Simulation summary

| formula | symmetry | theory | bulk modulus [GPa] |
|---|---|---|---|
| Ba3SrAsSbBr2 | Pm | PBEsol | 25 |
| Zr6SnSi | Pm-3 | SevenNet-l3i5 (machine-learned potential) | 128 |
| SrAlSiO4F | C2/c | PBEsol | 132 |
| Ca2SnF8 | C2/m | PBEsol | 64 |
| CaTc2O8 | P-3m1 | PET-OMat-S+D3(BJ) (machine-learned potential) | 24 |
| Mg3Hf3Ni5Pd | Cmm2 | SevenNet-l3i5 (machine-learned potential) | 95 |
| CdLu2SiO6 | R-3 | SevenNet-l3i5 (machine-learned potential) | 132 |
| WRuIr2 | Cmcm | r2SCAN | 370 |